Calculated properties

According to r2SCAN meta-GGA, a (10-2) slab of O6RuY2 in #14 has a surface energy of 0.66 J/m^2. According to anisotropic Eliashberg theory in r²SCAN, HfIrSi in Pnma has an anisotropic Migdal–Eliashberg critical temperature Tc calculated with r²SCAN of 7.1 K. Experimentally, HfIrSi (Pnma) has a superconducting temperature of 3.5 K (C37 (Co2Si type)). At the r2SCAN meta-GGA level, a (110) slab of BeCu2S4Sn in #82 shows a surface energy of 0.87 J/m^2. According to HSE06 hybrid DFT, ScAl3N4 in Cm has a calculated energy band gap of 5.04 eV. According to r2SCAN meta-GGA, AuKNa2O2 in #58 has a shear modulus μ of 21 GPa and a tensile modulus of 53 GPa. According to Boltzmann equation in r²SCAN, AgAl2LiSe4 in #82 has a relative coherence contribution to the lattice thermal conductivity at 300 K (r2SCAN) of 4.16 %, a κph anisotropy ratio (max/min, 300 K, r2SCAN-BTE) of 1.09, a lowest directional κL at 300 K (r2SCAN, phonon BTE) of 2.27 W/m·K, a mean relative phonon linewidth at 300 K (r2SCAN) of 2.6 % and an orientation-averaged phonon thermal conductivity at 300 K from r²SCAN Boltzmann transport calculations of 2.41 W/m·K. According to r2SCAN meta-GGA, CTaV2 in #12 has a shear modulus μ of 85 GPa and a tensile modulus of 226 GPa. At the Meep, on r²SCAN with the gap of HSE06 level, O20Sn7Ti3 in #65 (gap: HSE06, wavelength: 234, period: 94, width: 28, height: 142) shows an ER of the wire-grid polarizer (WGP) at 234 nm of 15.9 dB and a wire-grid transmission for the passed polarisation at 234 nm of 54 %. At the r2SCAN meta-GGA level, NTiZr in #59 shows an enthalpy of formation of -1.35 eV atom⁻¹. According to r2SCAN meta-GGA, a (10-11) slab of BiHo6O12 in #148 has a surface energy of 1.15 J/m^2. At the r2SCAN meta-GGA level, a (20-3) slab of GePd5 in #12 shows an E_vac − EF of 4.91 eV. According to Boltzmann equation in the hybrid HSE06, SrGaH5 in Pnma (temperature: 300) has an average lattice thermal conductivity at 300 K from the Boltzmann transport equation (HSE06) of 1.46 W/m·K, a lowest directional lattice thermal conductivity at 300 K from the Boltzmann transport equation with HSE06 of 1.11 W/m·K, an anisotropy factor κ_lat(max)/κ_lat(min) at T = 300 K from the BTE with the HSE06 hybrid functional of 1.84, a mean relative phonon linewidth at 300 K (BTE, HSE06) of 7.30 % and a relative weight of the Wigner coherence term in κ_lat at 300 K (BTE with the HSE06 hybrid functional) of 23.00 %. At the r2SCAN meta-GGA level, CoSiZr in #62 shows a density ρ of 6.68 g/cm³, an energy above the lowest-energy combination of other phases of -37 meV/atom, a cohesive energy Ec of 5.84 eV atom⁻¹ and an electronic DOS g(EF) of 0.45 per eV per atom. According to r2SCAN meta-GGA, CuNb in #63 has a magnetic moment per atom of 0.00 μ_B/atom. According to r2SCAN meta-GGA, CsLuS2 in P63/mmc has a magnetic moment per atom of 0.00 μ_B/atom. According to r2SCAN meta-GGA, the (0001) surface of Ru3Os in P63/mmc has a surface energy of 2.91 J/m^2. According to HSE06 hybrid DFT, Cd3O11Ta6 in #164 has a calculated energy band gap of 1.16 eV. According to r2SCAN meta-GGA, a (110) slab of Ba3Bi4Li4 in #71 has a surface energy of 0.52 J/m^2. At the r2SCAN meta-GGA level, SrMg2(AsO4)2 in R-3 shows an electronic contribution to the dielectric constant from r2SCAN of 3.01. At the r2SCAN meta-GGA level, ScAlN2 in Pmc21 shows a density ρ of 3.42 g/cm³, an energy above the lowest-energy combination of other phases of 197 meV/atom and a cohesive energy Ec of 6.01 eV atom⁻¹. At the r²SCAN+DMFT at 600 K with a fixed double counting level, GdYCo4B4 in P4/mmm shows a relative resistivity variation (assumed scattering rate 1/τ → 0.1/τ) of 88 %. According to r2SCAN meta-GGA, Co2Fe2Ge in #166 has a bulk modulus B of 183 GPa. At the r²SCAN+U, quasi-harmonic to first order level, inverse spinel Fe2NiO4 in #74 shows an αV/3 (300 K, r2SCAN+U) of 5.9 ppm/K, a mean αL (r²SCAN+U, 300–1000 K) of 7.4 ppm/K, a mean Grüneisen coefficient at 300 K using Hubbard-corrected r2SCAN of 1.12 and a r2SCAN+U thermal pressure coefficient at 300 K of 3.39 MPa/K. Experiment gives Fe2NiO4 (Fd-3m) a Grüneisen parameter of 1.24. Experiment gives Fe2NiO4 (spinel, Fd-3m) a linear thermal expansion coefficient of 10 10⁻⁶/K (bulk). According to r2SCAN meta-GGA, Ga2O7Sr4 in #14 has a shear modulus μ of 39 GPa and a tensile modulus of 100 GPa.